Calculated properties

crystal	symmetry	functional	Fermi-level DOS projected onto Pd 4d orbitals (per eV per Pd atom)	Fermi-level DOS projected onto Pt 5d orbitals (per eV per Pt atom)	Fermi-level DOS projected onto Ga 4s orbitals (per eV per Ga atom)	Fermi-level DOS projected onto Ga 4p orbitals (per eV per Ga atom)
Pd4Pt3Ga	C2/m	r2SCAN	1.32	1.05	0.10	0.12